Computed values

N_O near the a-HfO$_{2}$/a-In$_{3}$GaZn$_{2}$O$_{8}$ interface, 2.6 Å into the amorphous In3GaZn2O8 from interface 1; DFT (r2SCAN) (remark: one site in one model; one charge is only metastable; the glass itself may hold the carrier; includes a wider rearrangement of the stack; its depth differs with its charge; the same calculation in HSE06 missed its lab check); transition level above valence band of amorphous In3GaZn2O8 (+3/+2): 1.24 eV
interstitial O near the interface of amorphous Al2O3 on amorphous In3GaZn2O8, 2.7 Å into the amorphous In3GaZn2O8 from interface 1, bonded to 1 In + 1 O + 1 Zn at charge +1, bonded to 2 Ga + 1 In at charge -2; hybrid DFT (HSE06) (remark: one site in one model; the glass itself may hold the carrier; the defect moves or rebonds away from this site; not converged with the cell's size; this method missed its lab check); transition level above valence band of amorphous In3GaZn2O8 (0/-2): 1.64 eV; transition level below conduction band of amorphous In3GaZn2O8 (0/-2): 0.62 eV; transition level above valence band of amorphous Al2O3 (0/-2): 1.48 eV; transition level below conduction band of amorphous Al2O3 (0/-2): 3.96 eV